Computed values

| formula | symmetry | theory | result | experimental value |
|---|---|---|---|---|
| Pb₂ReO₄F₃ | Pmn2₁ | r2SCAN+rVV10 | formation energy per atom -2.12 eV atom⁻¹ | - |
| WOF4 | P-1 | r2SCAN+D4 | formation energy per atom -2.77 eV atom⁻¹ | WOF4 (monoclinic, C2/m): formation enthalpy -1394.5 kJ/mol (298 K) |
| Zr₄SnB₂Te | P6̄m2 | r2SCAN meta-GGA | D_calc 6.76 g/cc; ΔE vs. competing phases 94 meV atom⁻¹; cohesive energy (E_coh) 5.87 eV atom⁻¹; DOS at the Fermi level 0.39 per eV per atom | - |
| elpasolite K2LiScF6 | Fm-3m | the RPA on formation and cohesion (on PBEsol's orbitals) | compound formation energy from RPA total energies -3.51 eV atom⁻¹; E_coh (RPA) 4.54 eV atom⁻¹ | - |